* SrCa2F6 in I4/mmm, no. 139, (001) plane strained biaxially by +1%: r2SCAN+D3(BJ) volume 14.4 Å3/atom
* Co2NiAg in P3m1, no. 156, -0.5% [0001] uniaxial strain: DFT (PBEsol) volume 12.1 Å3/atom
* ordered W0.5Mo0.5SSe in P-6m2, no. 187, (0001) plane strained biaxially by -1.5%: PBE+D3(BJ) volume 18.0 Å3/atom
* MgY2O4 in I4/mmm, no. 139: MACE-MPA-0 (machine-learned potential) volume 12.3 Å3/atom